Computed values

| crystal | case | theory | remark | log10 of the forward rate constant in s⁻¹ (200 °C) | log10 of the forward rate constant in s⁻¹ (300 °C) | log10 of the forward rate constant in s⁻¹ (400 °C) |
|---|---|---|---|---|---|---|
| dissociation of adsorbed SiH(CH$_{3}$)$_{3}$ into adsorbed Si(CH$_{3}$)$_{3}$ and H on Mo(110) with 2.3 preadsorbed Cp ligands per nm² | surface cell area 1.75 nm² | harmonic transition-state theory on r2SCAN+rVV10//rev-vdW-DF2 | the same calculation in rev-vdW-DF2 missed its lab check on clean surfaces' barriers; an adsorbed state may be short-lived; may be too fast, as any rise to the separated fragments isn't counted | 11.7 | 11.7 | 11.7 |
| reaction Ru(hfac)2(CO)2* → Ru(CF3C(O)CC(CF3)O)(hfac)(CO)2* + H* on Ru(0001) precovered with 5.0 H per nm² | 1.59 nm² cell, hfac: hexafluoroacetylacetonate | harmonic transition-state theory on rev-vdW-DF2 | this method missed its lab check on clean surfaces' barriers; the search may have missed a lower arrangement of the layer; may be too fast, as any rise to the separated fragments isn't counted | 5.6 | 7.0 | 8.0 |